Simulation summary

Calculations on δ-NbN(100) on Bi2Se3O10(110) with r²SCAN+rVV10 (remark: this method failed a lab check: work of separation) yield a work of separation per unit area of 1.43 J/m^2.
With r²SCAN+rVV10 with HSE06 band edges, we obtain for a film of Hf5Te4(110) on Bi2Ti4O11(100) (remark: this method failed a lab check: a barrier's change between two metals on one substrate) a barrier height ΦBn of 0.454 eV and a barrier height ΦBp of 3.10 eV.
Calculations on the Au2O3(100)/La2SiO5(010) interface with r²SCAN+rVV10 with HSE06 band edges yield a barrier height for holes going from Au2O3 to La2SiO5 of 0.183 eV and a barrier height for electrons going from La2SiO5 to Au2O3 of -3.56 eV.
Calculations on MnPS3(001) on PbI2(0001) [4H polytype] with r²SCAN+rVV10 yield a work of separation per unit area of 0.184 J/m^2, a closest atomic contact across the interface of 3.69 Å and an interfacial dipole energy of 0.00539 eV.
Calculations on a film of Er(10-10) on SrCuAs(11-20), lattice match 3 with r²SCAN+rVV10 with HSE06 band edges (remark: this method failed a lab check: a barrier's change between two metals on one substrate; 4f levels left out) yield a barrier height ΦBn of 0.338 eV and a barrier height ΦBp of 0.186 eV.
Calculations on the LaAsTe(100)/hexagonal MoTe2(0001) interface with r²SCAN+rVV10 with HSE06 band edges yield a barrier height for holes going from LaAsTe to MoTe2 of 0.742 eV and a barrier height for electrons going from MoTe2 to LaAsTe of -0.0116 eV.
Calculations on MnPd(101) on Mg(0001) with r²SCAN+rVV10 yield a work of separation per unit area of 2.22 J/m^2, a closest atomic contact across the interface of 2.57 Å and a work function of MnPd minus that of Mg of 0.940 eV.
Calculations on Rb2O(111) on SnS2(0001) with r²SCAN+rVV10 yield a work of separation per unit area of 0.523 J/m^2, a closest atomic contact across the interface of 3.27 Å and an interfacial dipole energy of -3.54 eV.
Calculations on TiSi2(111) (Fddd) on KMgF3(100) with r²SCAN+rVV10 (remark: this method failed a lab check: work of separation) yield a work of separation per unit area of 0.317 J/m^2.
Calculations on ZrSe2(0001) on Si(111), lattice match 2 with r²SCAN+rVV10 yield a closest atomic contact across the interface of 2.40 Å.
With r²SCAN, we obtain for the HfN/ZnSe(110) metal-semiconductor junction an interface energy per unit area of 0.869 J/m^2.
Calculations on the Ca2GeO4(101)/Rb2SnCl6(111) interface, lattice match 2 with r²SCAN+rVV10 with HSE06 band edges yield a barrier height for holes going from Ca2GeO4 to Rb2SnCl6 of 1.81 eV and a barrier height for electrons going from Rb2SnCl6 to Ca2GeO4 of 3.49 eV.